crystal & case & theory & remark & result \\
\hline
gaseous SnCl3(NiPr2) & name: trichloro(diisopropylamido)tin & G0W0@ωB97X-D3(BJ)//ωB97X-D3(BJ) & - & negative of the energy of occupied level 1 relative to vacuum, counted from the highest, degenerate levels grouped 8.9 eV \\
gaseous Mo(cod)(CO)3 & name: tricarbonyl(1,5-cyclooctadiene)molybdenum & G0W0@ωB97X-D3(BJ)//ωB97X-D3(BJ) & not checked against measurements & negative of the energy of occupied level 1 relative to vacuum, counted from the highest, degenerate levels grouped 7.0 eV; negative of the energy of occupied level 2 relative to vacuum, counted from the highest, degenerate levels grouped 7.4 eV; negative of the energy of occupied level 3 relative to vacuum, counted from the highest, degenerate levels grouped 10.0 eV; negative of the energy of occupied level 4 relative to vacuum, counted from the highest, degenerate levels grouped 11.9 eV; negative of the energy of occupied level 5 relative to vacuum, counted from the highest, degenerate levels grouped 12.4 eV; negative of the energy of occupied level 6 relative to vacuum, counted from the highest, degenerate levels grouped 13.1 eV \\
gaseous Ru(CO)5 & name: pentacarbonylruthenium & G0W0@ωB97X-D3(BJ)//ωB97X-D3(BJ) & not checked against measurements & negative of the energy of occupied level 1 relative to vacuum, counted from the highest, degenerate levels grouped 8.5 eV; negative of the energy of occupied level 2 relative to vacuum, counted from the highest, degenerate levels grouped 10.4 eV; negative of the energy of occupied level 3 relative to vacuum, counted from the highest, degenerate levels grouped 14.6 eV; negative of the energy of occupied level 4 relative to vacuum, counted from the highest, degenerate levels grouped 15.3 eV; negative of the energy of occupied level 5 relative to vacuum, counted from the highest, degenerate levels grouped 15.9 eV; negative of the energy of occupied level 6 relative to vacuum, counted from the highest, degenerate levels grouped 16.2 eV \\
gaseous NbCl4(NHMe) & name: tetrachloro(methylamido)niobium & G0W0@ωB97X-D3(BJ)//ωB97X-D3(BJ) & not checked against measurements & negative of the energy of occupied level 1 relative to vacuum, counted from the highest, degenerate levels grouped 10.4 eV; negative of the energy of occupied level 2 relative to vacuum, counted from the highest, degenerate levels grouped 11.0 eV; negative of the energy of occupied level 3 relative to vacuum, counted from the highest, degenerate levels grouped 11.3 eV; negative of the energy of occupied level 4 relative to vacuum, counted from the highest, degenerate levels grouped 11.6 eV; negative of the energy of occupied level 5 relative to vacuum, counted from the highest, degenerate levels grouped 12.1 eV; negative of the energy of occupied level 6 relative to vacuum, counted from the highest, degenerate levels grouped 12.3 eV \\
gaseous Ga(OMe) & name: methoxogallium & G0W0@ωB97X-D3(BJ)//ωB97X-D3(BJ) & - & negative of the energy of occupied level 1 relative to vacuum, counted from the highest, degenerate levels grouped 9.4 eV \\
gaseous Sb(NCO)3 & name: tris(isocyanato)antimony & G0W0@ωB97X-D3(BJ)//ωB97X-D3(BJ) & - & negative of the energy of occupied level 1 relative to vacuum, counted from the highest, degenerate levels grouped 10.9 eV \\
gaseous GeH2(OMe)2 & name: dimethoxygermane & G0W0@ωB97X-D3(BJ)//ωB97X-D3(BJ) & - & negative of the energy of occupied level 1 relative to vacuum, counted from the highest, degenerate levels grouped 10.7 eV; negative of the energy of occupied level 2 relative to vacuum, counted from the highest, degenerate levels grouped 11.2 eV; negative of the energy of occupied level 3 relative to vacuum, counted from the highest, degenerate levels grouped 12.0 eV; negative of the energy of occupied level 4 relative to vacuum, counted from the highest, degenerate levels grouped 12.8 eV; negative of the energy of occupied level 5 relative to vacuum, counted from the highest, degenerate levels grouped 14.3 eV; negative of the energy of occupied level 6 relative to vacuum, counted from the highest, degenerate levels grouped 15.3 eV \\
gaseous RuCpH & name: (cyclopentadienyl)hydridoruthenium & G0W0@ωB97X-D3(BJ)//ωB97X-D3(BJ) & not checked against measurements & negative of the energy of occupied level 1 relative to vacuum, counted from the highest, degenerate levels grouped 7.4 eV; negative of the energy of occupied level 2 relative to vacuum, counted from the highest, degenerate levels grouped 7.9 eV; negative of the energy of occupied level 3 relative to vacuum, counted from the highest, degenerate levels grouped 8.1 eV; negative of the energy of occupied level 4 relative to vacuum, counted from the highest, degenerate levels grouped 9.2 eV; negative of the energy of occupied level 5 relative to vacuum, counted from the highest, degenerate levels grouped 10.3 eV; negative of the energy of occupied level 6 relative to vacuum, counted from the highest, degenerate levels grouped 10.6 eV \\
gaseous Sn(NEtMe)2 & name: bis(ethylmethylamido)tin & G0W0@ωB97X-D3(BJ)//ωB97X-D3(BJ) & - & negative of the energy of occupied level 1 relative to vacuum, counted from the highest, degenerate levels grouped 7.7 eV \\
gaseous Mo(C2H4)(CO)3 & name: tricarbonyl(ethylene)molybdenum & G0W0@ωB97X-D3(BJ)//ωB97X-D3(BJ) & not checked against measurements & negative of the energy of occupied level 1 relative to vacuum, counted from the highest, degenerate levels grouped 7.6 eV; negative of the energy of occupied level 2 relative to vacuum, counted from the highest, degenerate levels grouped 7.8 eV; negative of the energy of occupied level 3 relative to vacuum, counted from the highest, degenerate levels grouped 8.3 eV; negative of the energy of occupied level 4 relative to vacuum, counted from the highest, degenerate levels grouped 11.1 eV; negative of the energy of occupied level 5 relative to vacuum, counted from the highest, degenerate levels grouped 13.5 eV; negative of the energy of occupied level 6 relative to vacuum, counted from the highest, degenerate levels grouped 14.0 eV \\
gaseous Al(OMe) & name: methoxoaluminium & G0W0@ωB97X-D3(BJ)//ωB97X-D3(BJ) & - & negative of the energy of occupied level 1 relative to vacuum, counted from the highest, degenerate levels grouped 8.9 eV \\
gaseous Mo(CO)4(CNMe) & name: tetracarbonyl(methyl isocyanide)molybdenum & G0W0@ωB97X-D3(BJ)//ωB97X-D3(BJ) & not checked against measurements & negative of the energy of occupied level 1 relative to vacuum, counted from the highest, degenerate levels grouped 7.4 eV; negative of the energy of occupied level 2 relative to vacuum, counted from the highest, degenerate levels grouped 7.5 eV; negative of the energy of occupied level 3 relative to vacuum, counted from the highest, degenerate levels grouped 12.9 eV; negative of the energy of occupied level 4 relative to vacuum, counted from the highest, degenerate levels grouped 13.0 eV; negative of the energy of occupied level 5 relative to vacuum, counted from the highest, degenerate levels grouped 13.4 eV; negative of the energy of occupied level 6 relative to vacuum, counted from the highest, degenerate levels grouped 13.8 eV \\